DFT results

| Compound | Case | Functional | Remark | ICOHP_avg,before of retained Ge–Ge back bonds for surface Ge that ends up bonded to 1 added Cl [eV] | Average back-bond ICOHP to Ge after surface modification (unbroken bonds, surface Ge with 1 added Cl) [eV] |
|---|---|---|---|---|---|
| Ge(100)-(2×1), with one OH and one H on each dimer, and every OH on the same side of the row, after replacing 2.3 OH per nm² by Cl | 1.28 nm² cell | r²SCAN+rVV10 | from a provisional projection | -5.09 | -5.02 |